DFT results

ordered Sr0.5Ca0.5Ga2O4 in Imm2 was studied in DFT (r2SCAN), where its largest Pockels coefficient equals 1.43 pm/V, its largest n3r equals 8.26 pm/V and its largest n3r over the permittivity along the field equals 0.67 pm/V.